Computed values

Within r2SCAN meta-GGA, Mn₄Fe₁₀Si₄Bi₅ [Cmmm] is found to have a largest atomic moment of 3.42 μB, a magnetisation of 1.20 T, a size of the spin polarisation at Fermi level of 30 % and a lead of parallel spins over the best other order of 12 meV per magnetic atom.